Calculated properties

amorphous InGaZnO4, O atom (bonded to 1 In and 2 Zn; 2.53 Å from the defect) at interstitial H (charge -1; as a hydroxyl; nearest metals Zn at 2.4 Å, Ga at 2.6 Å, In at 2.6 Å, In at 2.9 Å and Zn at 3.2 Å); DFT (r2SCAN) (remark: not checked against measurements; a learned potential made the glass; it may ionize in a larger cell; metals trap two of the electrons, and in HSE06 such forms are almost never as stable as charge +1; includes a lasting rearrangement of the glass; without the cell's charged background, about 0.2 eV higher per unit of positive charge; with the core hole its sign may differ); initial-state O 1s binding-energy shift (relative to its element's mean in the defect-free film) -0.70 eV; initial-state O 1s binding-energy shift (relative to the same atom without the defect) 0.06 eV